Calculated properties

- 4H-SiC [P63mc], F on C's site next to Ti on Si's site, 4H polytype, charge 0, C1 but nearly Cs symmetry: PBEsol at r2SCAN's lattice F–Si bond length at the defect 1.642 angstrom
- MgO, C-for-O substitution, net magnetization 1 μB (q = +5), 0 μB (q = +4): HISS (remark: it has rearranged away from the named sites; one charge is never the lowest (negative U); an unsure charge correction) configuration coordinate displacement ΔQ for the +5/+4 transition 1.40 amu^½ Å, largest atom displacement on changing charge state, +5/+4 0.14 angstrom
- wurtzite ZnO alloyed with Na and B at 8.33% and 8.33% of the cation sites, respectively, relaxed lattice parameters and positions (zero stress), one Zn40Na4B4O48 SQS, no configurational averaging: hybrid DFT (HSE06) (remark: not checked against measurements) longitudinal bulk acoustic wave velocity along the c axis, open circuit 6.14 km/s
- reaction Ru(cyclo[CH2CHCHCHCHCH])(cymene)* → Ru(cymene)* + cyclo[CH2CHCHCHCHCH]* on Ru(10-11), cymene: p-cymene: harmonic transition-state theory on optB88-vdW//rev-vdW-DF2 (remark: the same calculation in rev-vdW-DF2 missed its lab check on barriers; an adsorbate's ring lies on the surface, and has nearly left its metal; only an estimate, as no saddle converged) base-10 logarithm of the forward reaction rate constant in s⁻¹ at 200 °C 12.1, base-10 logarithm of the forward reaction rate constant in s⁻¹ at 300 °C 12.3, base-10 logarithm of the forward reaction rate constant in s⁻¹ at 400 °C 12.4
- Ta2O5 glass, reaction Ta-O + CH3OH → Ta-OCH3 + H-O of one molecule with one Ta-O bond, at a typical Ta–O–Ta linkage of 145°, breaking bond 1.84 Å, target Ta bonded to 6 O, leaving O to 2 Ta: r2SCAN+rVV10 (remark: barely checked against measurements; a learned potential made the glass; other bonds change too; probably about 0.2 eV too low, to judge by coupled cluster on molecules; the search is unsure in glasses with a metal; the attacked bond doesn't fully break; includes a lasting rearrangement of the glass; a higher saddle may lie on the way; the search may have missed a lower form) transition-state energy relative to the gas-phase molecule and pristine glass 1.74 eV
- bare rutile SnO2(110), ligand transfer O* + SiF4 → O-SiF3* + F*, which hands F to a top Sn atom (originally bonded to 5 O), 1.29 nm² cell: r2SCAN+rVV10 (remark: not checked against measurements; sensitive to the slab's thickness) pre-reaction adsorption energy, negative for a bound state -0.98 eV, energy change from the separated reactants to the product -1.87 eV, energy change of reaction from isolated reactants to product, best site found -1.93 eV
- wurtzite AlN [P63mc], interstitial P, charge +5, no free-carrier scattering, 1e20 defects/cm³, averaged over directions: r2SCAN + T-matrix and Boltzmann transport (remark: this method missed its lab check on dopants that give free carriers; the defect's scattering is probably a little low; its structure depends on the supercell's size) relative reduction in κph (300 K) 62 %, 300 K thermal resistivity rise due to defects 4.7 m K/kW
- corundum (Al2O3), Ga-Ga pair (Ga_Al–Ga_Al), charge -1, spin 1/2, about C1 symmetry, nucleus: Ga with 6 O at 1.86 to 2.12 Å, part of the defect, 2.85 Å from the atom with the most spin: r2SCAN on HSE06 geometries (remark: this charge is never the stable one; the isotropic part lacks core polarization; in a test radical the isotropic part was over 25% off the all-electron value) isotropic hyperfine parameter a(⁶⁹Ga) 55.6 MHz, ⁶⁹Ga anisotropic hyperfine parameter b (A∥ = a + 2b) -0.19 MHz